When cubic Ti4C3N (Pm-3m, no. 221) is calculated with r²SCAN, the theoretical density is 5.04 g/cm3, the energy relative to competing phases is -2 meV per atom, the cohesive energy per atom is 7.05 eV/atom and the total density of states (TDOS) at EF is 0.21 per eV per atom.

When cubic ScTaC2 (Fd-3m, no. 227) is calculated with r²SCAN, the theoretical density is 8.87 g/cm3, the energy relative to competing phases is -37 meV per atom, the cohesive energy per atom is 7.63 eV/atom and the total density of states (TDOS) at EF is 0.13 per eV per atom.

We ran r²SCAN on CsTi3W4Si14N28 (P-6) and found that its theoretical density is 4.50 g/cm3, its energy relative to competing phases is 66 meV per atom, its cohesive energy per atom is 6.09 eV/atom and its total density of states (TDOS) at EF is 0.08 per eV per atom.

When TmRhSn (P-62m) is calculated with r²SCAN, the theoretical density is 10.69 g/cm3, the energy relative to competing phases is -92 meV per atom and the total density of states (TDOS) at EF is 0.53 per eV per atom.

When rhombohedral Ti3Al2N2 (R-3m, no. 166) is calculated with r²SCAN+rVV10, the theoretical density is 4.31 g/cm3, the cohesive energy per atom is 5.84 eV/atom and the total density of states (TDOS) at EF is 0.535 per eV per atom.

We ran r²SCAN on orthorhombic Hf19Os25Ga11 (Fmm2, no. 42) and found that its theoretical density is 16.66 g/cm3, its energy relative to competing phases is 3 meV per atom, its cohesive energy per atom is 7.07 eV/atom and its total density of states (TDOS) at EF is 0.06 per eV per atom.

When monoclinic TiO2 (C2/m, no. 12) is calculated with r²SCAN, the theoretical density is 4.03 g/cm3, the energy relative to competing phases is 48 meV per atom and the cohesive energy per atom is 6.73 eV/atom. In experiments on TiO2 (phase not stated), the cohesive energy is 1913 kJ/mol (atomisation enthalpy at 298 K). In experiments on TiO2 (tetragonal), the density is 4.24 g/cm³ (X-ray).

When tetragonal VPt8 (I4/mmm, no. 139) is calculated with r²SCAN, the theoretical density is 19.87 g/cm3, the energy relative to competing phases is -31 meV per atom, the cohesive energy per atom is 5.86 eV/atom and the total density of states (TDOS) at EF is 1.00 per eV per atom.

We ran r²SCAN+U+rVV10 on orthorhombic Cu(O2)2 (Pnnm, no. 58) and found that its theoretical density is 4.37 g/cm3 and its energy relative to competing phases is 183 meV per atom.

We ran r²SCAN on tetragonal CuAlSn2As4 (I-4, no. 82) and found that its theoretical density is 5.25 g/cm3, its energy relative to competing phases is 3 meV per atom and its cohesive energy per atom is 3.40 eV/atom.

When hexagonal Sc3O (P6_322, no. 182) is calculated with r²SCAN, the theoretical density is 3.53 g/cm3, the energy relative to competing phases is 33 meV per atom, the cohesive energy per atom is 5.31 eV/atom and the total density of states (TDOS) at EF is 0.91 per eV per atom.

We ran r²SCAN on Zr36Ni11BiN12 (Pmm2) and found that its theoretical density is 7.26 g/cm3, its cohesive energy per atom is 6.29 eV/atom and its total density of states (TDOS) at EF is 0.542 per eV per atom.